Calculated properties

Formula, System, Theory, Remark, ΔEB(Cl 2p3/2) relative to Hf-bonded Cl in HfCl4 gas [eV]
"bare Si(111), with adatoms and rest atoms (2×2)", "Cl atom (bonded to Si of the surface) of reacted HfCl4 (split into Cl3Hf (on Si) and Cl (on Si)), surface coverage 0.65 nm⁻²", HSE06 ΔSCF on r2SCAN+rVV10 geometries, not checked against measurements; the real surface's full reconstruction is left out; other products may be lower, -2.30